Simulation summary

At the RPBE//r2SCAN+rVV10 level, the etch step (*O)3Si(NH2) + H2O(g) → (*O)2Si(NH2)(OH) + *OH (H2O breaking the Si-O back bond) on α-cristobalite SiO2(101) surface with 4.9 single silanols/nm² (in-plane cell area of 1.63 nm²) (remark: not checked against measurements) shows an adsorption energy before reaction (negative if bound) of -0.29 eV, a reaction energy (from the separated reactants to the product) of 1.16 eV and a reaction energy (from the separated reactants to the product, at the best site found) of 0.26 eV.

According to HSE06-D3(BJ)//r2SCAN+rVV10, the etch step SF6(g) → 3 F (each on 1 Si) + SF3 (on 1 Si) (SF6 breaking its S-F bond) on clean silicon (100) surface with buckled Si-Si dimers and p(2×2) periodicity (cell area 1.18 nm²) (remark: not checked against measurements) has an adsorption energy before reaction (negative if bound) of -0.27 eV and a reaction energy (from the separated reactants to the product) of -8.13 eV.